Q: What does r2SCAN meta-GGA give for GeTa(PO4)3 (space group R3c)?
A: The electron density of states mass is 7.2 m_e, the effective density of conduction states at 300 K is 4.8e+20 per cm³, the distance to the next conduction band is 0.07 eV, the hole mass is 3.1 m_e, the hole density of states mass is 2.8 m_e and the effective density of valence states at 300 K is 1.2e+20 per cm³.